DFT results

compound	space group	case	method	remark	result
rhombohedral ordered PbHgSe0.5Te1.5	R-3m	fixed Pb2Sn2SeTe3 cell	DFT-HSE06	doubtful	density of electronic states g(E) within roughly 0.2 eV on either side of the Fermi level 0.184 states/eV per atom
tetragonal CuAuHf	P4/nmm	fixed HfPdCu cell	DFT-HSE06	-	density of electronic states g(E) within roughly 0.2 eV on either side of the Fermi level 0.266 states/eV per atom
tetragonal RhIr2Fe	I-4m2	-	DFT-r2SCAN	-	density of electronic states g(E) within roughly 0.2 eV on either side of the Fermi level 0.704 states/eV per atom; Fermi-surface average of v_F 3.998 10⁵ m/s; spin polarization ratio near the Fermi energy 6.52 %; maximum local spin moment 3.260 Bohr magnetons
antiperovskite InSc3N	Pm-3m	ε = -3.6% along [110], all other strain components zero	DFT-HSE06	-	density of electronic states g(E) within roughly 0.2 eV on either side of the Fermi level 0.383 states/eV per atom; E(ε) − E(0) 18.45 meV atom⁻¹; stress along the uniaxial loading direction (positive for tension) -9.754 GPa
ZrVNb2N4	P3m1	-	DFT-r2SCAN	-	density of electronic states g(E) within roughly 0.2 eV on either side of the Fermi level 0.261 states/eV per atom
orthorhombic V2TiC2	Immm	-	DFT-PBEsol	-	density of electronic states g(E) within roughly 0.2 eV on either side of the Fermi level 0.394 states/eV per atom; Hill-averaged shear modulus G_H 149.4 GPa; Hill-averaged Young's modulus 364.7 GPa; Poisson's ratio (Voigt–Reuss–Hill average) 0.221; longitudinal sound velocity v_l (polycrystalline) 8.841 km s⁻¹; transverse acoustic velocity v_T in polycrystalline form 5.294 km s⁻¹
MoRu2Ni2	I4mm	-	vdW-DF3-opt2	-	density of electronic states g(E) within roughly 0.2 eV on either side of the Fermi level 1.195 states/eV per atom
tetragonal V4C	I41/amd	-	vdW-DF3-opt2	-	density of electronic states g(E) within roughly 0.2 eV on either side of the Fermi level 0.705 states/eV per atom
trigonal Bi2SrS6	P-31m	ε = +2% along [1-100], all other strain components zero	optB86b-vdW	-	density of electronic states g(E) within roughly 0.2 eV on either side of the Fermi level 0.392 states/eV per atom
tetragonal IrTi4	I4/m	-	DFT-r2SCAN	-	density of electronic states g(E) within roughly 0.2 eV on either side of the Fermi level 1.225 states/eV per atom
Ti3Ir2Ga3	P-62m	on the lattice of Ti3Co2Ga3	DFT-HSE06	-	density of electronic states g(E) within roughly 0.2 eV on either side of the Fermi level 0.165 states/eV per atom
trigonal Ti2NbSiC4	P3m1	-	WC	-	density of electronic states g(E) within roughly 0.2 eV on either side of the Fermi level 0.458 states/eV per atom
rhombohedral TiF (titanium monofluoride)	R-3m	(0001) in-plane biaxial strain of +1%	vdW-DF2	doubtful: the average over energy may be far from the value at the Fermi level itself, and can even change the other way	density of electronic states g(E) within roughly 0.2 eV on either side of the Fermi level 0.385 states/eV per atom; Fermi-surface average of v_F 1.287 10⁵ m/s
W4TiC5	P-6m2	-	DFT-r2SCAN	doubtful: two programs disagree under PBEsol	density of electronic states g(E) within roughly 0.2 eV on either side of the Fermi level 0.285 states/eV per atom; maximum local spin moment 0.380 Bohr magnetons
CoPdSn4	P4/mmm	-	DFT-r2SCAN	-	density of electronic states g(E) within roughly 0.2 eV on either side of the Fermi level 0.396 states/eV per atom
monoclinic Ga3CuY2	Cm	-	DFT-PBEsol	-	density of electronic states g(E) within roughly 0.2 eV on either side of the Fermi level 0.639 states/eV per atom; Hill-averaged shear modulus G_H 57.94 GPa; Hill-averaged Young's modulus 141.8 GPa; Drude ħω_p (rms average over x, y and z) 3.386 eV; bulk resistivity × MFP, directional mean 16.93 10⁻¹⁶ Ω m²; Poisson's ratio (Voigt–Reuss–Hill average) 0.224
CuAg3	Pm-3m	on the lattice of PdAg3	WC	-	density of electronic states g(E) within roughly 0.2 eV on either side of the Fermi level 0.269 states/eV per atom
triclinic AgCaI5Br	P1	-	DFT-PBEsol	-	density of electronic states g(E) within roughly 0.2 eV on either side of the Fermi level 0.440 states/eV per atom; Hill-averaged shear modulus G_H 5.89 GPa; Hill-averaged Young's modulus 15.86 GPa; Poisson's ratio (Voigt–Reuss–Hill average) 0.347; longitudinal sound velocity v_l (polycrystalline) 2.264 km s⁻¹; transverse acoustic velocity v_T in polycrystalline form 1.095 km s⁻¹
tetragonal Ga3IrCa	I4mm	fixed CaIrSn3 cell	DFT (LDA)	doubtful: a control may not isolate what it is meant to, or may not be quite as described	density of electronic states g(E) within roughly 0.2 eV on either side of the Fermi level 0.527 states/eV per atom
trigonal BiSnIn2Cu	P3m1	fixed AuIn2SnBi cell	HISS	-	density of electronic states g(E) within roughly 0.2 eV on either side of the Fermi level 0.415 states/eV per atom
monoclinic InHf	P21/m	fixed NbIn cell	rMS-RPBEl	-	density of electronic states g(E) within roughly 0.2 eV on either side of the Fermi level 0.791 states/eV per atom; Fermi-surface average of v_F 3.514 10⁵ m/s
Au2HgGeS2Te2	Fmm2	-	r2SCAN-L	-	density of electronic states g(E) within roughly 0.2 eV on either side of the Fermi level 0.068 states/eV per atom
tetragonal ordered Hf0.5Ti0.5Au	P4mm	P = 5 GPa	DFT (LDA)	-	density of electronic states g(E) within roughly 0.2 eV on either side of the Fermi level 0.493 states/eV per atom; Fermi-surface average of v_F 4.554 10⁵ m/s
hexagonal InHf4ZnC2	P-6m2	fixed MgHf4InC2 cell	SCAN+rVV10	-	density of electronic states g(E) within roughly 0.2 eV on either side of the Fermi level 0.434 states/eV per atom